MACE-MPA-0 (machine-learned potential) run on orthorhombic Zn₃Au₂CuPd₆ (space group #65) finished: ΔEf = -0.36 eV atom⁻¹